Simulation summary

| formula | symmetry | case | theory | remark | result |
|---|---|---|---|---|---|
| monoclinic ordered Ge$_{0.75}$Si$_{0.25}$O$_{2}$ | C2/m | uniaxial ε_[001] = -2.4%, ε$_{⊥}$ = 0 | DFT (PBEsol) | - | hole mass (harmonic mean over directions) 1.303 m_e; energy relative to the unstrained cell 5.937 meV/atom; uniaxial stress, positive in tension -8.413 GPa |
| monoclinic Tl$_{3}$AlGa$_{2}$S$_{3}$Se$_{3}$ | Cm | - | r²SCAN+D3(BJ) | doubtful | hole mass (harmonic mean over directions) 0.475 m_e |
| ilmenite-type calcium tin oxide | - | at 12 GPa | DFT (PBEsol) | doubtful | hole mass (harmonic mean over directions) 1.838 m_e |
| trigonal GaAlBN$_{3}$ | P3m1 | - | DFT (PBE) | - | hole mass (harmonic mean over directions) 0.633 m_e |